First-principles data

Sc4AlGaN2 in P-6m2 by GGA-PBEsol (remark: without LO-TO splitting) → ω_max(Γ) 474 cm^-1
ZnGa2SiN4 in I-42m by GGA-PBEsol → volume 10.8 Å³/atom
Cu2CdSiSeTe3 in Cm by HSE → ΔEf -0.36 eV atom⁻¹
LaTeO3F in P-1, [100] axis strained uniaxially by -0.5% by GGA-PBEsol → volume 19.1 Å³/atom
AuInSTe in Cc by GGA-PBEsol (remark: doubtful: two programs disagree under PBEsol) → volume 27.5 Å³/atom
RuCo2Ga3 in P4/mmm by HSE → bulk elastic modulus 206 GPa
WCuAl4 in P4/mmm by GGA-PBEsol → volume 16.9 Å³/atom
In3Ga3As2P4 in Pmm2 by GGA-PBEsol → me* 0.05 m0
Zr5VC2N4 in P-6m2 by r2SCAN+SOC → electronic density of states near the Fermi level (within about 0.4 eV) 0.282 states/eV per atom
Hf2ZrWN4 in Pmm2 by r²SCAN → electronic density of states near the Fermi level (within about 0.2 eV) 0.350 states/eV per atom
Si3As4 in Fd-3m by r²SCAN → crystal density 4.596 g cm⁻³, average nearest-neighbour interatomic distance 2.434 Å, unit-cell edge length a 10.35 Å, average nearest-neighbor distance at the 4-coordinate As site 2.474 Å
CH5NO2 in Pc by rVV10 → volume 8.8 Å³/atom
TiMo5Si4 in P4/mmm by PBEsol+SOC → electronic density of states near the Fermi level (within about 0.2 eV) 0.888 states/eV per atom
ordered Cd0.25Zn0.75S in R3m, at 1.5 GPa by PET-MAD-S 1.6 (machine-learned potential) → volume 20.5 Å³/atom
TaVSn2 in I4mm, at 1 GPa by AM05 → calculated Eg 0.00 eV
Si2Se3 in R-3m by DFT-LDA (remark: without LO-TO splitting) → ω_max(Γ) 412 cm^-1
ordered In0.75Al0.25As in R3m by HSE → volume 27.0 Å³/atom
LaNiPdAs2 in F222 by PET-OMat-S (machine-learned potential) → volume 18.8 Å³/atom
HfVTi2N4 in I4/mmm by GGA-PBEsol (remark: not the ground state; doubtful) → lowest optical-branch frequency at the BZ center (negative for an imaginary mode) 137.3 cm^-1
copper zinc silicon sulfide in Pc, (001) biaxial strain, ε = +1.5% by r²SCAN → longest Si bond length in the first coordination shell 2.158 Å, out-of-plane strain normal to (001) -1.196 %
AgTlSnCl3F3 in P1 by GGA-PBEsol → Hill-averaged shear modulus GH 3.87 GPa, Hill Young's modulus EH 10.48 GPa, maximum zone-centre vibrational frequency of the computational cell 504.1 cm^-1, mixing energy relative to AgTlSnF6 and AgTlSnCl6 in the P312 structure -26.75 meV atom⁻¹, Poisson's ratio (Voigt–Reuss–Hill average) 0.356, polycrystalline P-wave velocity 1.952 km/s
hafnia in Pbcn by HSE → calculated Eg 6.42 eV [measured: HfO2 (phase not stated): band gap = 5.6 eV (approximate, gate dielectric)]
V5Ga in Cmmm by PET-MAD-S 1.6 (machine-learned potential) → lowest optical-branch frequency at the BZ center (negative for an imaginary mode) 127.7 cm^-1
Tl2GeS in I-42d by BEEF-vdW → volume 33.2 Å³/atom